Q: What does a mean-field microkinetic model on r²SCAN+rVV10//rev-vdW-DF2 (worse than guessing on published processes) give for thermal ALD of tungsten on W(110) with WOCl<sub>4</sub> as the precursor, followed by HI and then H<sub>2</sub> (doses: 10 Pa for 2 s then 100 Pa for 10 s then 100 Pa for 10 s, with 5 s purges) (remark: this model missed its lab check; no growth of W; that may be false, as this functional puts deposition too far uphill)?
A: The net W growth per cycle (100 °C) is 0.00 atoms/nm², the net W growth per cycle (200 °C) is 0.00 atoms/nm², the net W growth per cycle (300 °C) is 0.097 atoms/nm² and the net W growth per cycle (400 °C) is 0.11 atoms/nm².